DFT results

1. monoclinic Be3Te5Zn2 (C2): r2SCAN net moment 0.00 μB per atom
2. Gd2Cr3O12 (Fddd): r2SCAN (remark: the magnetic order is undecided) net moment 0.00 μB per atom
3. Hg4Ti2Te3S (P-3m1): r2SCAN net moment 0.00 μB per atom
4. rhombohedral In2N3Ti4 (R-3m): r2SCAN net moment 0.00 μB per atom
5. triclinic LaNiO4 (P-1): r²SCAN+U net moment 0.00 μB per atom
6. Li2Cu8Mg2As4S13 (I222): r2SCAN net moment 0.00 μB per atom
7. rhombohedral N4ScSrZr2 (R-3m): r2SCAN net moment 0.00 μB per atom
8. tetragonal C9KMo2Ta7 (P4/mmm): r2SCAN net moment 0.00 μB per atom